Computed values

Compound & Space group & System & experiment & Method & Result \\
\hline
AlC & P6$_{3}$/mmc & - & - & r2SCAN+rVV10 & density 2.83 g/cm³; energy above competing phases 68 meV/atom; cohesive energy 5.86 eV/atom \\
TaN2 & C2/m & - & - & r2SCAN+rVV10 & density 8.11 g/cm³; energy above competing phases 61 meV/atom; cohesive energy 7.09 eV/atom \\
B$_{6}$Er$_{2}$Mn$_{3}$Ru$_{4}$ & R$\bar{3}$m & - & - & DFT-r2SCAN & density 8.74 g/cm³; energy above competing phases 37 meV/atom; states at Fermi level 0.36 per eV per atom \\
Fe$_{3}$Se$_{5}$Ta & C2/m & - & - & r2SCAN+rVV10 & density 7.27 g/cm³; energy above competing phases 109 meV/atom; cohesive energy 4.53 eV/atom; states at Fermi level 0.59 per eV per atom \\
BrHOSn & R3m & - & - & r2SCAN+rVV10 & density 4.52 g/cm³; energy above competing phases 148 meV/atom; cohesive energy 3.47 eV/atom \\
S$_{3}$TaTl & Pnma & - & - & r2SCAN+rVV10 & density 6.96 g/cm³; energy above competing phases -36 meV/atom; cohesive energy 4.94 eV/atom \\
CuSiO & P1 & - & - & DFT-r2SCAN & density 4.28 g/cm³; energy above competing phases 82 meV/atom; cohesive energy 5.26 eV/atom; states at Fermi level 0.14 per eV per atom \\
NiO$_{6}$SiY$_{2}$ & P2$_{1}$ & - & - & r2SCAN+U & density 4.89 g/cm³; energy above competing phases 72 meV/atom \\
MoOS$_{3}$Sr$_{2}$ & P1 & - & - & DFT-r2SCAN & density 4.23 g/cm³; energy above competing phases 112 meV/atom; cohesive energy 4.97 eV/atom \\
In$_{3}$O$_{3}$Y & P3m1 & ISPIN = 1 & - & DFT-r2SCAN & density 6.35 g/cm³; cohesive energy 4.83 eV/atom; states at Fermi level 0.104 per eV per atom \\
RhS$_{3}$Ti & P1 & - & - & r2SCAN+rVV10 & density 4.89 g/cm³; energy above competing phases 42 meV/atom; cohesive energy 5.12 eV/atom; states at Fermi level 0.41 per eV per atom \\
ZnGa2SiS6 & P63/mcm & - & - & r2SCAN+rVV10 & density 3.69 g/cm³; energy above competing phases 254 meV/atom; cohesive energy 3.70 eV/atom \\
CaMg3Cd2Bi4 & P2/m & - & - & r2SCAN+rVV10 & density 6.75 g/cm³; cohesive energy 2.42 eV/atom \\
AsLiZn & P4/nmm & - & AsLiZn (zincblende, F-43m): density 4.58 g/cm³ & DFT-r2SCAN & density 4.69 g/cm³; energy above competing phases 75 meV/atom; cohesive energy 2.52 eV/atom \\
BiAl2O5 & P21 & - & - & r2SCAN+rVV10 & density 6.43 g/cm³; energy above competing phases 159 meV/atom; cohesive energy 5.43 eV/atom \\
Cu3Ga & Pmmn & no spin & - & DFT-r2SCAN & density 8.91 g/cm³; cohesive energy 3.73 eV/atom; states at Fermi level 0.304 per eV per atom \\
CFeHfV & I4mm & - & - & DFT-r2SCAN & density 9.53 g/cm³; energy above competing phases 122 meV/atom; cohesive energy 6.30 eV/atom; states at Fermi level 0.39 per eV per atom \\
ordered Mg$_{0.5}$Cd$_{0.5}$S & Pna2$_{1}$ & - & - & r2SCAN+rVV10 & density 3.52 g/cm³; energy above competing phases 25 meV/atom; cohesive energy 3.54 eV/atom \\
LaMn4Al8 & I4/mmm & - & - & DFT-r2SCAN & density 4.53 g/cm³; energy above competing phases 17 meV/atom; cohesive energy 3.85 eV/atom; states at Fermi level 0.35 per eV per atom \\
hexagonal WC & P-6m2 & - & density 15630 kg/m³ (hexagonal), cohesive energy 8.31 eV per atom (hexagonal, atomization energy from thermochemical data at 298 K) & DFT-r2SCAN & density 15.61 g/cm³; energy above competing phases -172 meV/atom; cohesive energy 7.97 eV/atom; states at Fermi level 0.14 per eV per atom \\
Fe12Si2O21(OH)2 & C2 & - & - & r2SCAN+U+rVV10 & density 4.39 g/cm³; energy above competing phases 34 meV/atom \\
Bi$_{2}$Cs$_{2}$Ni & Cmcm & ISPIN = 1 & - & DFT-r2SCAN & density 5.83 g/cm³; cohesive energy 2.32 eV/atom; states at Fermi level 0.887 per eV per atom \\
Ga$_{2}$O$_{3}$Ta & P2 & - & - & DFT-r2SCAN & density 7.38 g/cm³; energy above competing phases 56 meV/atom; cohesive energy 5.73 eV/atom; states at Fermi level 0.08 per eV per atom \\
FIn$_{2}$Li$_{3}$Se$_{4}$ & Cm & - & - & DFT-r2SCAN & density 4.26 g/cm³; energy above competing phases 36 meV/atom; cohesive energy 3.49 eV/atom \\